Crystal	Space group	Method	Result	observed
lithium hydrosulfide	P2$_1$3	r2SCAN	mass per unit volume 1.37 g/cm3; cohesive energy 3.06 eV atom⁻¹	LiHS (P42/mmc): density 1.38 g/cm³
Mn$_4$Se$_5$	C2/m	r2SCAN	mass per unit volume 5.37 g/cm3; energy relative to competing phases 30 meV/atom; cohesive energy 3.66 eV atom⁻¹; N(E$_F$) 0.32 per eV per atom	-
NaLiWO$_4$	I2$_1$2$_1$2$_1$	r2SCAN	mass per unit volume 5.05 g/cm3; energy relative to competing phases 24 meV/atom; cohesive energy 5.50 eV atom⁻¹	-
Cr$_5$V$_3$O$_{16}$	P1	r2SCAN+U	mass per unit volume 4.74 g/cm3; N(E$_F$) 0.16 per eV per atom	-
CoFeO$_3$	R$\bar{3}$	r2SCAN+rVV10	mass per unit volume 5.85 g/cm3; energy relative to competing phases 54 meV/atom; cohesive energy 5.20 eV atom⁻¹	-
Na2AgF6	P42/mnm	r2SCAN	mass per unit volume 3.44 g/cm3; energy relative to competing phases 1 meV/atom; cohesive energy 3.06 eV atom⁻¹	-
mercurous nitrate	P2$_1$/c	r2SCAN+rVV10	mass per unit volume 6.07 g/cm3; cohesive energy 3.20 eV atom⁻¹	-
YCo$_2$B$_5$C	Imm2	PBE	mass per unit volume 5.74 g/cm3; cohesive energy 6.26 eV atom⁻¹; N(E$_F$) 0.40 per eV per atom	-
cesium chloride	Cmmm	PBE	mass per unit volume 1.82 g/cm3; energy relative to competing phases 59 meV/atom; cohesive energy 3.02 eV atom⁻¹	CsCl (CsCl structure, Pm-3m): density 3.988 g/cm³ (298 K, X-ray density, X-ray diffraction); CsCl (Pm-3m): cohesive energy 649 kJ/mol (enthalpy of atomization)
Rb$_2$KMoF$_6$	Fm$\bar{3}$m	r2SCAN+U	mass per unit volume 3.72 g/cm3	density 3.92 g/cm³ (elpasolite, powder)
2H-tantalum disulfide	P6$_3$/mmc	r2SCAN+rVV10	mass per unit volume 6.96 g/cm3; N(E$_F$) 0.56 per eV per atom	density 6.86 g/cm³ (hexagonal)
YTa3Os2B4	Pmmm	PBE	mass per unit volume 13.58 g/cm3; energy relative to competing phases 95 meV/atom; cohesive energy 7.60 eV atom⁻¹; N(E$_F$) 0.42 per eV per atom	-
CsInI3	R-3	r2SCAN+rVV10	mass per unit volume 4.67 g/cm3; cohesive energy 2.64 eV atom⁻¹	-
Fe$_6$Co$_7$	R$\bar{3}$m	PBE	mass per unit volume 8.16 g/cm3; energy relative to competing phases 117 meV/atom; cohesive energy 4.91 eV atom⁻¹; N(E$_F$) 1.00 per eV per atom	-
AuPS4	C2/m	r2SCAN	mass per unit volume 3.15 g/cm3; energy relative to competing phases 13 meV/atom; cohesive energy 3.31 eV atom⁻¹	-
Rb$_2$Cu$_3$ScF$_{12}$	P1	r2SCAN	mass per unit volume 4.02 g/cm3; energy relative to competing phases 16 meV/atom; cohesive energy 4.20 eV atom⁻¹; N(E$_F$) 0.14 per eV per atom	-